Computed values

formula, space group, case, functional, "S (CRTA, p = 10¹⁸ cm⁻³, T = 300 K) [μV/K]", "mc* (holes, p = 10¹⁸ cm⁻³, T = 300 K) [m₀]", "Nv*K* (p = 10¹⁸ cm⁻³, T = 300 K)", "p-type PF_max (300 K, τ = 10 fs) [μW/(cm K²)]", peak thermoelectric power factor (PF) for holes along the most favourable axis at 300 K with a constant relaxation time of 10 fs [μW/(cm K²)], p-type PF_best/PF_worst at 300 K and the optimal doping for the best axis
ordered Sn₀.₇₅Ge₀.₂₅, #31, "temperature: 300, bands: hse06, doping: 18", "Boltzmann transport at a constant relaxation time (r²SCAN's bands fitted to HSE06's, with spin-orbit coupling)", -24, 0.15, 2.0, 3.2, 4.8, 2.3